First-principles data

formula; symmetry; case; functional; remark; result
LaAuZn2; Amm2; 197Au Mössbauer spectrum; r2SCAN; -; "quadrupole splitting (Au) 1.30 mm/s; field gradient Vzz (Au) 12.1 ×10²¹ V/m²; field gradient's asymmetry (Au) 0.21"
Ba2CaCr2O6; I4/mmm, tetragonal; -; r2SCAN+SOC; -; "magnetic anisotropy constant -0.062 MJ/m³; magnetic anisotropy energy -0.030 meV per magnetic atom"
Sr2HgF6; Immm, orthorhombic; -; r2SCAN; -; "field gradient Vzz (Hg) -1.11 ×10²¹ V/m²; field gradient's asymmetry (Hg) 0.90"
alpha-Al2O3; R-3c; Cr on Al's site; DD-RSH-CAM; "further charges may be stable; this method failed its lab check on such levels"; transition level below conduction band (-1/-2) 0.60 eV
P-3m1 Pr2O2S(0001)/R-3m Bi2Te3(0001) junction; -; -; r2SCAN+rVV10 with HSE06 band edges; 4f levels left out; "valence offset (film less substrate) -0.58 eV; conduction offset (film less substrate) 3.21 eV"
TaNiP2; Pnma, orthorhombic; -; r2SCAN+SOC; The undoped crystal's own electrons and holes change the coefficient by 10 μV/K or more up to 10²¹ per cm³ at 300 K, up to 10²¹ at 600 K and up to 10²¹ at 900 K, and the second set's often at heavier doping and lower temperature too. Those values hang on the overlap, and on giving electrons and holes the same relaxation time. r2SCAN can close a real gap; "undoped Seebeck coefficient with scattering by density of states (300 K) -3 μV/K; undoped Seebeck coefficient with scattering by density of states (600 K) 3 μV/K; undoped Seebeck coefficient with scattering by density of states (900 K) 8 μV/K"
CoNi3Pd4; C2/m; -; r2SCAN+SOC; -; orbital moments (spins along [0.14 0 1], Co) 0.084 μB
Nb5Ga13; Cmmm; -; r2SCAN+SOC; The undoped crystal's own electrons and holes change the coefficient by 10 μV/K or more up to 10²¹ per cm³ at 300 K, up to 10²¹ at 600 K and up to 10²¹ at 900 K, and the second set's often at heavier doping and lower temperature too. Those values hang on the overlap, and on giving electrons and holes the same relaxation time. HSE06 gives these bands no gap; "undoped Seebeck coefficient (a, 300 K) 19 μV/K; undoped Seebeck coefficient (a, 600 K) 37 μV/K; undoped Seebeck coefficient (a, 900 K) 54 μV/K; undoped Seebeck coefficient (b, 300 K) 13 μV/K; undoped Seebeck coefficient (b, 600 K) 18 μV/K; undoped Seebeck coefficient (b, 900 K) 24 μV/K"
VMn3Pd12; P4/mmm; -; r2SCAN+SOC; -; "orbital moments (spins along c, V) 0.013 μB; orbital moments (spins along a, V) 0.007 μB"
AuNb2S4; P3m1, trigonal; 197Au Mössbauer spectrum; r2SCAN+rVV10; -; "quadrupole splitting (Au) -2.17 mm/s; field gradient Vzz (Au) -20.5 ×10²¹ V/m²; field gradient's asymmetry (Au) 0.00"
Cd5TeS4; I-4m2, tetragonal; interstitial Te; HSE06; -; "transition level above valence band (+2/0) 0.37 eV; transition level below conduction band (+2/0) 1.01 eV"
SrZn2Ge2; I4/mmm; -; r2SCAN; -; daylight through a 10 nm film 35 %
SrCu2F8; I422; holes; HSE06+SOC; The holes are so heavy that they may hop rather than move in bands, which the calculation assumes; "Seebeck coefficient at 600 K (doping 1e+18 per cm³) 850 μV/K; Seebeck coefficient at 600 K (doping 1e+19 per cm³) 652 μV/K; Seebeck coefficient at 600 K (doping 1e+20 per cm³) 454 μV/K; Seebeck coefficient at 600 K (doping 1e+21 per cm³) 258 μV/K"
Zr6IrBi2; P-62m, hexagonal; 193Ir Mössbauer spectrum; r2SCAN; -; "quadrupole splitting (Ir) 6.49 mm/s; field gradient Vzz (Ir) 42.1 ×10²¹ V/m²; field gradient's asymmetry (Ir) 0.00"
MgPt2AuO6; Cmmm; -; r2SCAN; -; "quadrupole coupling size (Au) 437 MHz; highest NQR line (Au) 221 MHz"
CuHg2GaTe4; I-42m, tetragonal; holes; HSE06+SOC; -; "Seebeck coefficient at 600 K (doping 1e+18 per cm³) 414 μV/K; Seebeck coefficient at 600 K (doping 1e+19 per cm³) 312 μV/K; Seebeck coefficient at 600 K (doping 1e+20 per cm³) 156 μV/K; Seebeck coefficient at 600 K (doping 1e+21 per cm³) 50 μV/K"
HfNiPt6; P4/mmm; -; r2SCAN; -; "field gradient Vzz (Hf) -4.24 ×10²¹ V/m²; quadrupole coupling size (Hf) 346 MHz; highest NQR line (Hf) 74.1 MHz"
LaRhIrO6; P-31c, trigonal; -; r2SCAN shifted to the HSE06 gap; -; direct absorption at 589 nm 18 per μm
C15 PrPt2; -; -; r2SCAN; -; "field gradient Vzz (Pt) -22.2 ×10²¹ V/m²; field gradient's asymmetry (Pt) 0.00"
Ti4TaIr; C2/m, monoclinic; -; r2SCAN; -; "quadrupole coupling size (Ir) 134 MHz; highest NQR line (Ir) 70.5 MHz"
Ho5V2O12; P-1, triclinic; -; r2SCAN+U shifted to the HSE06 gap; -; refractive index at 589 nm 1.52
V8Cr2Ir; C2/m, monoclinic; 193Ir Mössbauer spectrum; r2SCAN; -; "quadrupole splitting (Ir) 0.83 mm/s; field gradient Vzz (Ir) 5.22 ×10²¹ V/m²; field gradient's asymmetry (Ir) 0.43"
Ag2MnTeO6; R3; at 300 K; r2SCAN+U; -; "lattice thermal conductivity within one 100 nm grain (a) 2.4 W/(m K); lattice thermal conductivity within one 100 nm grain (b) 2.4 W/(m K); lattice thermal conductivity within one 100 nm grain (c) 0.83 W/(m K)"
CdO; P3m1, trigonal; -; HSE06+SOC; -; "undoped conductivity over relaxation time (a, 600 K) 0.00026 ×10¹⁸ per Ω m s; undoped conductivity over relaxation time (a, 900 K) 0.014 ×10¹⁸ per Ω m s; undoped conductivity over relaxation time (c, 600 K) 0.00024 ×10¹⁸ per Ω m s; undoped conductivity over relaxation time (c, 900 K) 0.013 ×10¹⁸ per Ω m s"
CdZnTe2; Cm, monoclinic; Mn substitutional on Zn, Wyck. 2a, frac. coords. 0.49 0 0.49, most defect-favoring growth limit; r2SCAN+rVV10 with HSE06 band edges; -; "formation energy with Fermi level at valence band top (charge +1) 0.28 eV; formation energy with Fermi level at valence band top (charge 0) 0.00 eV"
CaZr2IrO8; Cmmm, orthorhombic; 193Ir Mössbauer spectrum; r2SCAN; -; "quadrupole splitting (Ir) 2.42 mm/s; field gradient Vzz (Ir) 15.3 ×10²¹ V/m²; field gradient's asymmetry (Ir) 0.40"
Ia-3 Sc2O3(100)/I4/mmm CaO2(001) junction; -; -; r2SCAN+rVV10 with HSE06 band edges; this method missed its lab check; conduction offset (film less substrate) 0.75 eV
Zr2V4Al3N3; C2/c; -; r2SCAN; -; energy above hull 4 meV/atom
PtInAl; Pnma, orthorhombic; -; r2SCAN; -; "field gradient Vzz (Pt) -17.6 ×10²¹ V/m²; field gradient's asymmetry (Pt) 0.65"
CsPoF6; R-3m, rhombohedral; -; HSE06; -; calculated band gap 1.6 eV
K2LiGaF6; Fm-3m, cubic; antisite Ga on the Li sublattice, in the growth limit that most favours this defect; r2SCAN with HSE06 band edges; further charges may be stable; formation energy with Fermi level in mid gap -0.83 eV
P-4m2 Ga2AsP(001) [zincblende (100)]/I-42d ZnGeAs2(100) junction, coincidence cell 3; -; -; r2SCAN+rVV10; not checked against measurements; "valence offset (film less substrate) -0.29 eV; conduction offset (film less substrate) 0.50 eV"